compound & space group & case & method & remark & ionization potential (IP) [eV] \\
\hline
Si3C5 & Cm & 2D slab, 2 layers & rev-vdW-DF2 & doubtful & 5.05 \\
magnesium silicon arsenide (MgSiAs2) & - & (11-20)-oriented film, about 10 Å thick (on the ordered crystal's own axes), with P for the outermost As & DFT (PBEsol) & - & 4.77 \\
sellaite (magnesium difluoride) & - & (0 0 1) slab, 7.7 Å film & DFT (PBE) & - & 7.79 \\
indium mononitride (InN) & - & (10-10) slab, 6.1 Å film & r2SCAN meta-GGA & - & 5.26 \\